rhombohedral MoNb2TaC3 (R3m) by DFT (PBEsol) (remark: doubtful: it includes the strain energy of another functional's geometry) -> formation energy -0.56 eV atom⁻¹
tetragonal ordered Li0.25Cs0.75Br0.25I0.25Cl0.5 (P4/mmm) by DFT (PBEsol) -> formation energy -1.69 eV atom⁻¹
TiNb7N8 (P2/m) by WC -> formation energy -1.49 eV atom⁻¹
tetragonal TeMoO6 (I4/m) by revPBE (remark: doubtful: it includes the strain energy of another functional's geometry) -> formation energy -1.16 eV atom⁻¹
orthorhombic HfZr2SiO8 (Cmmm) by LAK (remark: doubtful: it includes the strain energy of another functional's geometry) -> formation energy -3.46 eV atom⁻¹
tetragonal NbZrBa2O6 (P4/mmm) by DFT (PBE) -> formation energy -3.05 eV atom⁻¹
orthorhombic WHfO5 (Pmn2_1) by DFT (PBE) (remark: doubtful: it includes the strain energy of another functional's geometry) -> formation energy -2.70 eV atom⁻¹
trigonal BiSnCuAu (P3m1) by SevenNet-l3i5 (machine-learned potential) -> formation energy -0.06 eV atom⁻¹
trigonal FeCrSeTe (P3m1) by DFT-LDA (remark: doubtful: it includes the strain energy of another functional's geometry) -> formation energy 0.07 eV atom⁻¹
SnGeO4 (Immm) by MACE-MPA-0 (machine-learned potential) -> formation energy -1.76 eV atom⁻¹
trigonal GaIn2Sb3 (P3m1) by PET-MAD-S 1.6 (machine-learned potential) -> formation energy -0.22 eV atom⁻¹
trigonal TiZr2O6 (P-3m1) by DFT (r2SCAN) -> formation energy -3.46 eV atom⁻¹